Computed values

HSE06 gives substitutional silicon on the phosphorus site in cobalt phosphoselenide (P21/c) (substitution level 1/8) (remark: doubtful: it includes the strain energy of another functional's geometry) a substitution energy of 0.9 eV.
PET-OMat-S (machine-learned potential) predicts that Nb8Ni (I4/mmm) has a lowest optical phonon at the zone centre (negative if imaginary) of 110.3 cm⁻¹.
PBEsol gives a neutral Ba vacancy in BaMg4Pd (Pmma) (24-atom cell, from the pure elements) a formation energy of 2.1 eV.
PET-OMat-S (machine-learned potential) gives LaAuGaAl2 (Imm2) a bulk modulus of 81 GPa.
HSE06 predicts that a neutral missing sulfur atom (site 2 of 4) in Sn4GeS4Se (Cm) (supercell of 30 atoms) has a theoretical gap between filled and empty levels of 0.000 eV.
r2SCAN gives substitutional titanium on the vanadium site in NaVO2F2 (P21) (substitution level 1/4) a net spin moment of the cell of 1 μB and a largest spin moment on one atom of 0.790 μB.
r2SCAN+rVV10 predicts that a neutral missing platinum atom (next to 7 Al and 1 Ni) in Pt3NiCuAl7 (Amm2) (24-atom host supercell, chemical potentials taken from the elemental phases) (remark: doubtful: it includes the strain energy of another functional's geometry) has a formation energy of 3.8 eV.
r2SCAN+rVV10 gives In7FeSe8 (Cm) (large pair separation) (remark: doubtful: it includes the strain energy of another functional's geometry) an interaction energy of the pair (negative for attraction) of -0.028 eV.
When YCuO2 (phase not stated) is measured, the optical gap is 3.5 eV. LDA+U gives 3R delafossite YCuO2 a theoretical widest gap near the Fermi level of 2.931 eV and a theoretical gap between filled and empty levels of 2.931 eV.
HISS predicts that substitutional tungsten on the chromium site in C11b Cr2Al (substitution level 1/18) has a density of states within about 0.4 eV of the Fermi level of 0.403 states/eV per atom.
r2SCAN+rVV10 predicts that AlCo7Si8 (P1) (far pair) (remark: doubtful: it includes the strain energy of another functional's geometry) has an interaction energy of the pair (negative for attraction) of 0.361 eV.
PBEsol+DMFT gives CaRuCoSi2(100) (I-4m2) (6.0 Å thick) a theoretical band gap of 0.0 eV.